{"compound": "TaSn4Se10 (tantalum tin selenide)", "space_group": "P-3m1", "system": "Nb_Sn center (site 2 of 2), sublattice concentration 1/12", "method": "r²SCAN+SOC", "density of states within about 0.4 eV of the Fermi level [states/eV per atom]": 0.213}
{"compound": "Mn6Al11Tl", "space_group": "Amm2", "system": "middle pair", "method": "DFT-LDA", "remark": "not the ground state", "density of states within about 0.4 eV of the Fermi level [states/eV per atom]": 0.553, "spin polarisation near the Fermi level [%]": -33.98, "net spin moment of the cell [μB]": 25.94, "largest spin moment on one atom [μB]": 2.608}
{"compound": "ZrMn6GaGe5 (zirconium manganese gallium germanide)", "space_group": "P-6m2", "method": "GGA-PBEsol", "density of states within about 0.4 eV of the Fermi level [states/eV per atom]": 0.627, "spin polarisation near the Fermi level [%]": 25.14, "largest spin moment on one atom [μB]": 2.004}
{"compound": "D022 titanium trialuminide", "system": "Zr_Al center (site 1 of 2), sublattice concentration 1/27", "method": "GGA-PBEsol", "density of states within about 0.4 eV of the Fermi level [states/eV per atom]": 0.481}
{"compound": "YIn3N4 (yttrium indium nitride)", "space_group": "Pm-3m", "system": "V_In (q = 0) center, 32-atom host supercell", "method": "GGA-PBEsol", "density of states within about 0.4 eV of the Fermi level [states/eV per atom]": 0.563}
{"compound": "Ni-Hf-Ti compound Ni9HfTi8", "space_group": "P31m", "method": "r²SCAN", "density of states within about 0.4 eV of the Fermi level [states/eV per atom]": 1.088, "energy of mixing from NiTi and NiHf in the P31m structure [meV/atom]": 20.85}
{"compound": "Si4CGe3", "space_group": "P-4m2", "method": "GGA-PBEsol", "density of states within about 0.4 eV of the Fermi level [states/eV per atom]": 0.125}
{"compound": "FeAg3F7 (iron silver fluoride)", "space_group": "Cmmm", "system": "V_Ag (q = 0) center (8-fold site), 33-atom host supercell", "method": "r²SCAN+rVV10", "remark": "not the ground state", "density of states within about 0.4 eV of the Fermi level [states/eV per atom]": 0.265, "spin polarisation near the Fermi level [%]": 79.73, "net spin moment of the cell [μB]": 11, "largest spin moment on one atom [μB]": 4.133}
{"compound": "La4Te7 (lanthanum telluride)", "space_group": "Cmm2", "method": "HISS", "density of states within about 0.4 eV of the Fermi level [states/eV per atom]": 0.121}
{"compound": "Y2Rh3Si (yttrium rhodium silicide)", "space_group": "R-3m", "method": "r²SCAN", "density of states within about 0.4 eV of the Fermi level [states/eV per atom]": 0.482}
{"compound": "KSrNb2O6", "space_group": "Cmmm", "system": "Se substituting for O (site 2 of 2), 1 in 18", "method": "GGA-PBEsol", "density of states within about 0.4 eV of the Fermi level [states/eV per atom]": 0.189}
{"compound": "Ca-Mg-Au compound Ca3Mg2Au3", "space_group": "P63/mcm", "system": "V_Au (q = 0) center, 32-atom host supercell", "method": "AM05", "density of states within about 0.4 eV of the Fermi level [states/eV per atom]": 0.557}
{"compound": "TiWMo2Co12", "space_group": "P-6m2", "method": "r²SCAN+rVV10+SOC", "density of states within about 0.4 eV of the Fermi level [states/eV per atom]": 0.843}
{"compound": "Sc3Ni7B2 (scandium nickel boride)", "space_group": "C2/m", "system": "V_Sc (q = 0) center (16-fold site), 36-atom host supercell", "method": "r²SCAN", "density of states within about 0.4 eV of the Fermi level [states/eV per atom]": 0.504}
{"compound": "MoWGe2Si2", "space_group": "Amm2", "method": "GGA-PBEsol", "density of states within about 0.4 eV of the Fermi level [states/eV per atom]": 0.188}
{"compound": "Mn2FeGa", "space_group": "P4/mmm", "system": "neutral He interstitial, 32-atom cell", "method": "r²SCAN", "remark": "doubtful: it relaxed to a cell whose proportions differ from the given one's by over 8%", "density of states within about 0.4 eV of the Fermi level [states/eV per atom]": 0.618, "spin polarisation near the Fermi level [%]": -52.21, "net spin moment of the cell [μB]": 73.28, "largest spin moment on one atom [μB]": 3.462}
{"compound": "Nb9Te16Se2", "space_group": "Cm", "system": "dopants far apart", "method": "SCAN+rVV10", "density of states within about 0.4 eV of the Fermi level [states/eV per atom]": 0.424}
{"compound": "Ta (tantalum)", "space_group": "Im-3m", "system": "Na_Ta center, sublattice concentration 1/32", "method": "r²SCAN", "density of states within about 0.4 eV of the Fermi level [states/eV per atom]": 1.235}
{"compound": "Zr-Pt-In compound ZrPt12In3", "space_group": "P4/mmm", "system": "Al_In center (site 2 of 2), sublattice concentration 1/6", "method": "SOGGA", "density of states within about 0.4 eV of the Fermi level [states/eV per atom]": 0.557}
{"compound": "FeCoP4 (iron cobalt phosphide)", "space_group": "P2/m", "method": "GGA-PBEsol", "density of states within about 0.4 eV of the Fermi level [states/eV per atom]": 0.355, "spin polarisation near the Fermi level [%]": 8.89, "largest spin moment on one atom [μB]": 0.134}
{"compound": "Sr-Tl compound Sr5Tl3", "space_group": "Fmmm", "method": "AM05", "density of states within about 0.4 eV of the Fermi level [states/eV per atom]": 1.071}
{"compound": "Rh-Ni-Au-In compound RhNiAuIn", "space_group": "F-43m", "method": "MGGAC", "density of states within about 0.4 eV of the Fermi level [states/eV per atom]": 0.554}
{"compound": "Nb4Ta3CN6", "space_group": "I4mm", "method": "rev-vdW-DF2", "density of states within about 0.4 eV of the Fermi level [states/eV per atom]": 0.414}
{"compound": "Ti2Co3Ni", "space_group": "R-3m", "system": "Hf substituting for Ti, 1 in 8", "method": "MVS", "remark": "doubtful: the cells may be in different spin or electronic states, so their differences needn't come from the stated change", "density of states within about 0.4 eV of the Fermi level [states/eV per atom]": 1.107}